r2SCAN+rVV10 gives Cd(C$_{4}$H$_{3}$O$_{2}$N$_{2}$)Cl·H$_{2}$O in P2$_{1}$/c a mass per unit volume of 2.61 g/cm^3, an energy relative to the most stable decomposition products of 164 meV per atom and an atomisation energy per atom of 4.58 eV/atom.
DFT-r2SCAN predicts that Mn4Rh3Ga2 in P-1 has a magnetic moment of 0.00 μB per atom.
DFT-r2SCAN gives the (001) face of manganese iron silicide (MnFe$_{4}$Si$_{3}$) in Cmcm (slab: large) a ΔE_COOH* (r2SCAN) of -1.37 eV.
DFT-r2SCAN gives thorium rhodium silicide (ThRh$_{2}$Si$_{2}$) in I4/mmm a mean atomic volume of 17.1 A^3/atom.
r2SCAN+rVV10 gives AgSb$_{2}$Te$_{3}$Cl in P2$_{1}$/m a mass per unit volume of 6.31 g/cm^3, an energy relative to the most stable decomposition products of 27 meV per atom and an atomisation energy per atom of 2.79 eV/atom.
DFT-r2SCAN predicts that the (331) face of Sc-W compound ScW$_{2}$ in Fd$\bar{3}$m has a surface energy of 2.64 J m-2.
HSE06, as a correction to r2SCAN+rVV10 gives the (110) face of Cd$_{4}$TeSe$_{2}$S in I$\bar{4}$2m a HSE06-calculated ionization energy (IE) of 6.15 eV and an electron affinity χ of the lowest-energy surface calculated with HSE06 of 4.59 eV.
DFT-r2SCAN gives PdSi (palladium monosilicide) in P4/nmm a shear modulus of elasticity of 60 GPa and a Young's modulus of 162 GPa.
r2SCAN+rVV10 predicts that yttrium tungsten oxide (Y$_{2}$W$_{2}$O$_{7}$) in Cm has a mass per unit volume of 8.32 g/cm^3, an energy relative to the most stable decomposition products of 171 meV per atom and an atomisation energy per atom of 7.01 eV/atom.
DFT-HSE06 predicts that Y2Se3 in Fddd has a calculated band gap of 2.16 eV.
DFT-r2SCAN predicts that Ce3Mn4Ge4 in Immm has a mean atomic volume of 20.2 A^3/atom.
DFT-r2SCAN gives interstitial Na in Lu2Mo3O12 in Pbcn (remark: may include the filling of a band) a Na–host binding energy for a single guest atom of 0.79 eV and a voltage on addition of one Na atom of 0.79 V.